[PET-OMat-S (machine-learned potential)] CsErS2 in R-3m, (0001) biaxial strain, ε = +2.4%: average volume per atom = 29.9 Å3/atom